Computed values

[ωB97M-V//ωB97X-D3(BJ)] encounter complex in the gas-phase protolytic reaction of MoCl5 with H2O2 yielding Mo(OOH)Cl4 and HCl, doublet (remark: not checked against measurements): enthalpy minus the summed enthalpies of the isolated reactants, all at 298 K = -56.1 kJ mol⁻¹
[r2SCAN-D4//ωB97X-D3(BJ)] product complex of the gas-phase silylation Al(N(CH3)2)3 + SiH4 → Al(N(CH3)2)2(SiH3) + HN(CH3)2, singlet (remark: not checked against measurements): enthalpy minus the summed enthalpies of the isolated reactants, all at 298 K = -32.3 kJ mol⁻¹
[PW6B95-D3(BJ)//ωB97X-D3(BJ)] an intermediate of the gas-phase ligand exchange MoO2F2 + AlI3 → MoO2FI + AlFI2, singlet, with both the old and the new bonds (remark: not checked against measurements): enthalpy minus the summed enthalpies of the isolated reactants, all at 298 K = -102.2 kJ mol⁻¹
[PBE0-D3(BJ)//ωB97X-D3(BJ)] reactant complex of the gas-phase abstraction Ru(PhEt)(chd) + OH → Ru(cyclo[C(CHCH3)CHCHCHCHCH])(chd) + H2O, doublet; PhEt: ethylbenzene, chd: 1,3-cyclohexadiene (remark: not checked against measurements): enthalpy minus the summed enthalpies of the isolated reactants, all at 298 K = -131.9 kJ mol⁻¹
[r2SCAN-D4//ωB97X-D3(BJ)] reactant-side complex (gas-phase ligand exchange, SiHCl3 + Al(C2H5)3 → SiCl3CH2CH3 + AlH(C2H5)2), singlet (remark: not checked against measurements): enthalpy minus the summed enthalpies of the isolated reactants, all at 298 K = -20.9 kJ mol⁻¹
[ωB97M-V//ωB97X-D3(BJ)] reactant complex of the gas-phase reaction HfCpCl3 + cyclo[NHSiH2NHSiH2] → Hf(cyclo[NSiH2NHSiH2])CpCl2 + HCl, singlet; second reactant: a molecular model of a silazane ring of two Si; surface modeled: silicon nitride (remark: not checked against measurements; a structure keeps a stray imaginary mode): enthalpy minus the summed enthalpies of the isolated reactants, all at 298 K = -64.3 kJ mol⁻¹
[r2SCAN-D4//ωB97X-D3(BJ)] pre-reaction adduct of MoOCl4 with B(OH)(OSiH3)2 on the gas-phase route to MoO(OB(OSiH3)2)Cl3 + HCl, singlet; second reactant: a molecular model of boron's hydroxyl; surface modeled: silica (remark: not checked against measurements): enthalpy minus the summed enthalpies of the isolated reactants, all at 298 K = -43.1 kJ mol⁻¹
[PBE0-D3(BJ)//ωB97X-D3(BJ)] pre-reaction complex of the gas-phase insertion ScCl3 + SiF2 → Sc(SiClF2)Cl2, singlet (remark: not checked against measurements): enthalpy minus the summed enthalpies of the isolated reactants, all at 298 K = -111.5 kJ mol⁻¹
[r2SCAN-D4//ωB97X-D3(BJ)] intermediate in the gas-phase ligand-exchange reaction MoI4 + AlCl3 → MoClI3 + AlCl2I, triplet, with both the old and the new bonds (remark: not checked against measurements): enthalpy minus the summed enthalpies of the isolated reactants, all at 298 K = -54.9 kJ mol⁻¹
[PBE0-D3(BJ)//ωB97X-D3(BJ)] product complex of the gas-phase ligand exchange SiH3N(CH3)2 + Al(C2H5)3 → SiH2(CH2CH3)(N(CH3)2) + AlH(C2H5)2, singlet (remark: not checked against measurements): enthalpy minus the summed enthalpies of the isolated reactants, all at 298 K = -113.4 kJ mol⁻¹
[PW6B95-D3(BJ)//ωB97X-D3(BJ)] pre-reaction complex of the gas-phase reaction MoF6 + Si(NH2)4 → Mo(NH2)F5 + SiF(NH2)3, singlet; second reactant: a molecular model of an amino group; surface modeled: silicon nitride (remark: not checked against measurements): enthalpy minus the summed enthalpies of the isolated reactants, all at 298 K = -66.1 kJ mol⁻¹
[PBE0-D3(BJ)//ωB97X-D3(BJ)] reactant complex of the gas-phase reaction CoCp(CO) + Si(CH3)(OSiH3)3 → Co(Si(OSiH3)3)(CH3)Cp(CO), triplet; second reactant: a molecular model of a methyl; surface modeled: a low-k organosilicate (remark: not checked against measurements): enthalpy minus the summed enthalpies of the isolated reactants, all at 298 K = -34.3 kJ mol⁻¹
[ωB97M-V//ωB97X-D3(BJ)] entrance-channel complex of the gas-phase Ni(PF3)3 + NH3 → NiH(NH2)(PF3)3 oxidative addition, singlet (remark: not checked against measurements): enthalpy minus the summed enthalpies of the isolated reactants, all at 298 K = -95.6 kJ mol⁻¹
[r2SCAN-D4//ωB97X-D3(BJ)] reactant complex of the gas-phase reaction MoOF4 + cyclo[NHSiH2NHSiH2] → MoO(cyclo[NSiH2NHSiH2])F3 + HF, singlet; second reactant: a molecular model of a silazane ring of two Si; surface modeled: silicon nitride (remark: not checked against measurements; a structure keeps a stray imaginary mode): enthalpy minus the summed enthalpies of the isolated reactants, all at 298 K = -75.0 kJ mol⁻¹
[r2SCAN-D4//ωB97X-D3(BJ)] reactant-side complex (gas-phase ligand exchange, Al(CH3)2Cl + Al(C2H5)3 → Al(C2H5)(CH3)2 + Al(C2H5)2Cl), singlet (remark: not checked against measurements): enthalpy minus the summed enthalpies of the isolated reactants, all at 298 K = -98.1 kJ mol⁻¹
[r2SCAN-D4//ωB97X-D3(BJ)] product complex of the gas-phase protolysis Ti(N(CH3)2)4 + HCOOH → Ti(N(CH3)2)3(HCOO) + HN(CH3)2, singlet (remark: not checked against measurements): enthalpy minus the summed enthalpies of the isolated reactants, all at 298 K = -134.9 kJ mol⁻¹
[ωB97M-V//ωB97X-D3(BJ)] an intermediate of the gas-phase protolysis MoO2Br2 + N2H4 → MoO2(NH2NH)Br + HBr, singlet, whose only reacting bonds are the old H-N and the new Mo-N (remark: not checked against measurements): enthalpy minus the summed enthalpies of the isolated reactants, all at 298 K = 3.9 kJ mol⁻¹
[r2SCAN-D4//ωB97X-D3(BJ)] reactant complex for WF6 + Si(NH2)(OSiH3)3 → W(NHSi(OSiH3)3)F5 + HF in the gas phase, singlet; second reactant: a molecular model of an amino group on oxide; surface modeled: silicon oxynitride (remark: not checked against measurements): enthalpy minus the summed enthalpies of the isolated reactants, all at 298 K = -35.4 kJ mol⁻¹
[PBE0-D3(BJ)//ωB97X-D3(BJ)] an intermediate of the gas-phase ligand exchange ScCl3 + BH3 → ScHCl2 + BH2Cl, singlet, with both the old and the new bonds (remark: not checked against measurements): enthalpy minus the summed enthalpies of the isolated reactants, all at 298 K = -127.5 kJ mol⁻¹
[PBE0-D3(BJ)//ωB97X-D3(BJ)] pre-reaction complex of the gas-phase reaction Al(CH3)3 + Si(O)(OSiH3)3 → Al(CH2)(CH3)2 + Si(OH)(OSiH3)3, doublet; second reactant: a molecular model of a non-bridging oxygen, which is an Si-O radical; surface modeled: silica (remark: not checked against measurements): enthalpy minus the summed enthalpies of the isolated reactants, all at 298 K = -275.4 kJ mol⁻¹
[r2SCAN-D4//ωB97X-D3(BJ)] reactant complex of the gas-phase ligand exchange Ru(Me-amd)2(CO)2 + SiH2Cl2 → Ru(Me-amd)Cl(CO)2 + SiH2ClN(C(CH3)(NCH3))(CH3), singlet; Me-amd: N,N'-dimethylacetamidinate (remark: not checked against measurements): enthalpy minus the summed enthalpies of the isolated reactants, all at 298 K = -32.2 kJ mol⁻¹
[ωB97M-V//ωB97X-D3(BJ)] encounter complex of TiCl4 and (CH3)2NNH2 in the gas-phase protolysis yielding Ti(CH3N(CH3)NH)Cl3 and HCl, singlet (remark: not checked against measurements): enthalpy minus the summed enthalpies of the isolated reactants, all at 298 K = -73.6 kJ mol⁻¹
[PW6B95-D3(BJ)//ωB97X-D3(BJ)] pre-reaction complex of the gas-phase reaction HfCl4 + Si(OCH3)(OSiH3)3 → Hf(CH3O)Cl3 + SiCl(OSiH3)3, singlet; second reactant: a molecular model of a methoxy group; surface modeled: silica (remark: not checked against measurements): enthalpy minus the summed enthalpies of the isolated reactants, all at 298 K = -104.8 kJ mol⁻¹
[ωB97M-V//ωB97X-D3(BJ)] the product complex of the gas-phase ligand exchange TiBr4 + AlH3 → TiHBr3 + AlH2Br, singlet (remark: not checked against measurements): enthalpy minus the summed enthalpies of the isolated reactants, all at 298 K = -97.4 kJ mol⁻¹
[ωB97M-V//ωB97X-D3(BJ)] reactant complex for Al(CH3)3 + SiF(OH)(OSiH3)2 → Al(OSiF(OSiH3)2)(CH3)2 + CH4 in the gas phase, singlet; second reactant: a molecular model of a silanol beside a fluoride; surface modeled: silica (remark: not checked against measurements): enthalpy minus the summed enthalpies of the isolated reactants, all at 298 K = -70.3 kJ mol⁻¹
[PW6B95-D3(BJ)//ωB97X-D3(BJ)] product adduct in the gas-phase ligand-exchange reaction of GaF3 with Al(CH3)3 to give Ga(CH3)F2 and Al(CH3)2F, singlet (remark: not checked against measurements): enthalpy minus the summed enthalpies of the isolated reactants, all at 298 K = -320.8 kJ mol⁻¹
[PW6B95-D3(BJ)//ωB97X-D3(BJ)] an intermediate of the gas-phase ligand exchange RhCl(PF3)2 + AlI3 → RhI(PF3)2 + AlClI2, singlet, with both the old and the new bonds (remark: not checked against measurements): enthalpy minus the summed enthalpies of the isolated reactants, all at 298 K = -211.9 kJ mol⁻¹
[PW6B95-D3(BJ)//ωB97X-D3(BJ)] product complex (PC) for MoF6 + H2O2 → Mo(OOH)F5 + HF (protolysis, gas phase), singlet (remark: not checked against measurements): enthalpy minus the summed enthalpies of the isolated reactants, all at 298 K = -41.9 kJ mol⁻¹
[r2SCAN-D4//ωB97X-D3(BJ)] an intermediate of the gas-phase silylation RhCl(CO)2 + SiH2Cl2 → Rh(SiHCl2)(CO)2 + HCl, singlet, whose only reacting bonds are the old Rh-Cl and the new Rh-Si (remark: not checked against measurements): enthalpy minus the summed enthalpies of the isolated reactants, all at 298 K = -90.6 kJ mol⁻¹
[PBE0-D3(BJ)//ωB97X-D3(BJ)] the reactant complex of the gas-phase oxidative addition CoCp(CO) + NH3 → CoH(NH2)Cp(CO), triplet (remark: not checked against measurements): enthalpy minus the summed enthalpies of the isolated reactants, all at 298 K = -52.6 kJ mol⁻¹
[ωB97M-V//ωB97X-D3(BJ)] intermediate in the gas-phase ligand-exchange reaction Nb(CH3O)5 + SiH2Cl2 → Nb(CH3O)4Cl + SiH2ClOCH3, singlet, with both the old and the new bonds (remark: not checked against measurements): enthalpy minus the summed enthalpies of the isolated reactants, all at 298 K = -42.0 kJ mol⁻¹
[ωB97M-V//ωB97X-D3(BJ)] intermediate of the gas-phase ligand exchange TiF4 + Al(N(CH3)2)3 → Ti(N(CH3)2)F3 + Al(N(CH3)2)2F, singlet, with both the old and the new bonds (remark: not checked against measurements): enthalpy minus the summed enthalpies of the isolated reactants, all at 298 K = -176.3 kJ mol⁻¹